Task: estimate the MS-PBEl result for Ge1 In1 Zr4 (P4/mcc, #124) (remark: doubtful: it includes the strain energy of another functional's geometry).
Answer: energy of formation -0.52 eV per atom

Q: What does r²SCAN give for Al1 P3 Si1(0 0 1) (Pnma, #62) (film thickness 12.1 Å)?
A: The electron affinity is 4.67 eV.

Task: estimate the PBEsol+SOC result for B4 Cr1 Fe1 Nb4 (P4/m, #83).
Answer: net moment 0.16 μB per atom

Q: What does r²SCAN give for the (001) surface of Ca4O3F2 (C2/m) (14.3 Å film)?
A: The ionization potential is 5.32 eV.

Q: What does GGA-PBEsol give for a neutral Fe vacancy (next to 8 Ni and 4 Pt) in Fe2CoPt2Ni3 (P4mm) (32-atom cell, from the pure elements)?
A: The defect formation energy is 1.76 eV.

Q: What does SOGGA give for a neutral nitrogen interstitial in P1 S1 Zr1 (C2/m, #12) (cell size N_atoms = 30)?
A: The density of states within about 0.4 eV of the Fermi level is 0.166 states/eV per atom.

Task: estimate the r2SCAN+rVV10 result for Al substituting for Zn in PtAu2Zn (P4mm) (1 in 8).
Answer: density of states within about 0.4 eV of the Fermi level 0.292 states/eV per atom

Task: estimate the r²SCAN result for a 2D slab of Cr1 I1 Se1 (Pmmn, #59) (layer count 2).
Answer: ionization potential 5.74 eV

Task: estimate the r²SCAN result for a neutral O interstitial in RbAgPtF6 (P312) (27-atom cell, from the pure elements).
Answer: defect formation energy 1.58 eV

Task: estimate the HSE06 result for Sb substituting for Ti in rock-salt TiN (Fm-3m) (1 in 27) (remark: doubtful: it includes the strain energy of another functional's geometry).
Answer: substitution energy 8.14 eV

Q: What does HSEsol give for C5 Ta2 Zr3(1 0 0) (C2/m, #12) (film thickness 14.0 Å) (remark: doubtful: it includes the strain energy of another functional's geometry)?
A: The surface energy is 4.64 J/m².

Task: estimate the r²SCAN result for Al3 Ge1 Mn1 Si1 Y3 (P-6, #174) (remark: doubtful).
Answer: volume 19.5 Å³ per atom